Crystal, Space group, Case, Functional, Remark, Result
Sc2CuAgSn2S6, Cm, +1% uniaxial strain along [100], r²SCAN, -, mean atomic volume 21.8 Å³ per atom
MoRu3Co2, "P-6m2, #187", -, GGA-PBEsol, -, C13 174.8 GPa; C33 543.0 GPa; C44 130.7 GPa; largest on-site spin moment 1.076 μ_B; ν (Hill average) 0.289; polycrystalline longitudinal sound velocity 6.535 km/s
SnSbSe3, "R-3, #148", -, SevenNet-0+D3(BJ) (machine-learned potential), doubtful: it relaxed to a cell whose proportions differ from the given one's by over 8%, C44 9.55 GPa; ν (Hill average) 0.409
YInN2, I-42d, -, MACE-MPA-0 (machine-learned potential), -, K0 101 GPa
AlBN2, "Pm, #6", under uniaxial strain of -1% in the [100] direction, LDA, doubtful: it relaxed to a cell whose proportions differ from the given one's by over 8%, σ_uniaxial (tensile > 0) 9.909 GPa
Hf2AlC, R-3m, -, GGA-PBEsol, without LO-TO splitting, highest-frequency Γ mode without LO–TO splitting 613 cm^-1
Au3VTe4, "P-43m, #215", -, LDA, -, C44 14.80 GPa; ν (Hill average) 0.290; polycrystalline longitudinal sound velocity 2.476 km/s; transverse sound velocity vt of the polycrystalline aggregate 1.347 km/s; Debye temperature from elastic constants 147.1 K
TaZr3Mo3Al, "R3, #146", -, GGA-PBEsol, -, lowest zone-center optical phonon frequency (negative if imaginary) 102.4 cm^-1
SrRuIrSe6, P312, -, r²SCAN, -, formation enthalpy -0.55 eV/atom
CsLiTe, Pnma, -, PET-OMat-S (machine-learned potential), -, lowest zone-center optical phonon frequency (negative if imaginary) 27.80 cm^-1
Cs2Mg2SbBi, P4mm, -, GGA-PBEsol, -, Debye temperature from elastic constants 154.7 K
CaCuTeF, "P4/nmm, #129", "+1.5% equibiaxial strain in (001), other strain components zero", HSE, -, lowest zone-center optical phonon frequency (negative if imaginary) 45.85 cm^-1
Hf3ZrAl2, P-3m1, -, WC, -, electronic density of states near the Fermi level (within about 0.2 eV) 0.907 states/eV per atom
InGaSbAs, P4/nmm, -, HSE, doubtful: the cell and its end members may not have kept one structure, enthalpy of mixing ΔH_mix from the P4/nmm end members InGaSb2 and InGaAs2 9.506 meV/atom
VCo3S4, "P-43m, #215", -, r²SCAN, -, mean atomic volume 16.6 Å³ per atom
CsTlPdS2, "Cm, #8", -, PBEsol+DMFT, -, max. long-lived d moment (PM state) 0.000 μ_B; largest instantaneous d-shell magnetic moment 0.821 μ_B
Mg2GaSi, Amm2, "-2.25% uniaxial strain along [100], other dimensions held", GGA-PBEsol, without LO-TO splitting, highest-frequency Γ mode without LO–TO splitting 345 cm^-1
YZrLi2, Fm-3m, -, r²SCAN, -, electron mean free path at 300 K 2.373 nm
Sc5AlN6, "P2/m, #10", -, GGA-PBEsol, -, K0 217 GPa
AgCuZnSiSe4, "I-4, #82", -, PET-OMAD-S (machine-learned potential), without LO-TO splitting, highest-frequency Γ mode without LO–TO splitting 392 cm^-1
ScAuS2, "R3m, #160", -, PET-MAD-S 1.6 (machine-learned potential), -, mean atomic volume 20.7 Å³ per atom
Li2BaO2, P-3m1, -, MACE-MPA-0 (machine-learned potential), -, formation enthalpy -2.07 eV/atom
Zn2LaSi2, P4/mmm, -, GGA-PBEsol, -, mean atomic volume 18.2 Å³ per atom
Cu2PtNiAl2, "P4mm, #99", -, HSE, doubtful: the cell is unstable against strain in DFT, C11 105.4 GPa; C12 188.0 GPa; C13 134.1 GPa; C33 235.1 GPa; C44 100.8 GPa
SnCd5Se5Te, "P3m1, #156", keeping the SnGe5Se5Te lattice, TPSS, -, electronic density of states near the Fermi level (within about 0.4 eV) 0.143 states/eV per atom
YLiS2, "P2/m, #10", -, HISS, -, calculated electronic band gap 3.72 eV
TiNb2Al9, "Fmmm, #69", under 10 GPa, GGA-PBEsol, without LO-TO splitting, highest-frequency Γ mode without LO–TO splitting 422 cm^-1
SrPtAs, "I4_1md, #109", -, RPA@r2SCAN, -, formation enthalpy -1.07 eV/atom
CoPdAg2In, P3m1, +0.8% biaxial strain in the (0001) plane, LDA (VWN), -, magnetic moment 0.36 μB per atom
TaAg2Al3, "P4mm, #99", -, MACE-MPA-0 (machine-learned potential), doubtful: the cell is unstable against strain in DFT, isotropic shear modulus μ (Hill approximation) 26.85 GPa; modulus of elasticity (Hill average) 74.52 GPa; C11 183.3 GPa; C12 73.38 GPa; C13 85.05 GPa; C33 144.1 GPa
Cr7Ge, "Pm-3, #200", -, PET-OMat-S (machine-learned potential), -, polycrystalline longitudinal sound velocity 6.810 km/s; transverse sound velocity vt of the polycrystalline aggregate 3.654 km/s; Debye temperature from elastic constants 533.0 K
NaGaSTe, P-3m1, -, HISS+SOC, -, calculated electronic band gap 0.00 eV